Simulation summary

* monoclinic Al4Co2Pt (C2/m, monoclinic): r2SCAN+rVV10 calculated band gap Eg 0.00 eV
* hexagonal Co6Ge4ScSi2 (10-11) surface (P6/mmm, hexagonal), thickness t = 11.2 Å: HSE calculated band gap Eg 0.00 eV
* tetragonal Ga4InSb5 (100) surface (I-4, tetragonal), thickness t = 14.7 Å: HISS+SOC calculated band gap Eg 1.09 eV
* tetragonal AgGaMg2Se4 (100) surface (I-42m, tetragonal), thickness t = 14.9 Å: HSE calculated band gap Eg 1.83 eV
* Bi2SbTe (R-3m): HSEsol calculated band gap Eg 0.00 eV
* monoclinic SSe5Sn6 (010) surface (C2/m, monoclinic), thickness t = 6.3 Å: DFT-LDA calculated band gap Eg 0.00 eV
* trigonal AgCl3Mg (10-10) surface (P-31m, trigonal), thickness t = 11.4 Å: GGA-PBEsol calculated band gap Eg 2.98 eV
* tetragonal Ag2Al2Ba (100) surface (P4/nmm, tetragonal), thickness t = 9.2 Å: HSEsol calculated band gap Eg 0.00 eV
* tetragonal Ga3S4Tl (I422, tetragonal): GGA-PBEsol calculated band gap Eg 0.24 eV
* tetragonal Al3Ir6Nb2Si (I4mm, tetragonal): GGA-PBEsol calculated band gap Eg 0.00 eV
* NbMo3S4Se4 (Cm), sheet, 2 layers: DFT-LDA calculated band gap Eg 0.00 eV
* MoAu5 (Amm2): GGA-PBEsol calculated band gap Eg 0.00 eV
* monoclinic FeNi2Pt2Si2 (C2/m, monoclinic): HSE calculated band gap Eg 0.00 eV
* BaPdCuSb2 (P4/nmm), (100) surface, 7.0 Å film: r2SCAN+SOC calculated band gap Eg 0.00 eV
* orthorhombic Co4FeIr (Pmmm, orthorhombic): OFR2 (remark: not the ground state) calculated band gap Eg 0.00 eV
* tetragonal NiPd5 (110) surface (P4/mmm, tetragonal), thickness t = 3.8 Å: BEEF-vdW calculated band gap Eg 0.00 eV
* L12 PdCu3 (Pm-3m): HISS calculated band gap Eg 0.00 eV [lab value: PdCu3 (Fm-3m): band gap 0 eV (a metal, no gap)]
* monoclinic AgCd2GaSe4 (Cm, monoclinic): TM calculated band gap Eg 0.00 eV [lab value: AgCd2GaSe4 (phase not stated): band gap 1.7 eV (293 K, approximate value)]
* hexagonal BaO3Pt (P63mc, hexagonal): r²SCAN calculated band gap Eg 2.32 eV
* tetragonal AgAlMg6 (100) surface (I4/mmm, tetragonal), thickness t = 8.9 Å: HSE calculated band gap Eg 0.00 eV
* Al4Cr, thin (101)-oriented layer, ~12 Å thick ({215} of the parent tetragonal lattice), outermost Al replaced by Ga: HSEsol calculated band gap Eg 0.00 eV
* tetragonal MoPt4Rh4 (100) surface (I4/mmm, tetragonal), thickness t = 12.2 Å: HSE calculated band gap Eg 0.00 eV
* tetragonal F3Li2Rb (100) surface (I4/mmm, tetragonal), thickness t = 9.6 Å: HSE calculated band gap Eg 7.50 eV
* monoclinic Pd7Pt3 (100) surface (C2/m, monoclinic), thickness t = 13.7 Å: HSE calculated band gap Eg 0.00 eV